Calculated properties

Compound; Space group; Theory; Remark; Result
WMnRhIr; Pmmm; r2SCAN; metallic, and in good metals electrons carry most of the heat; "B/G ratio 1.76; compressional wave velocity 5.16 km/s; transverse wave speed cT 2.93 km/s; Debye sound velocity vD 3.26 km/s; θ_Debye 403 K; minimum lattice thermal conductivity 1.1 W m⁻¹ K⁻¹"
trigonal Hg2NaCs3Cl8; #164; r2SCAN+rVV10; -; calculated E_gap 3.30 eV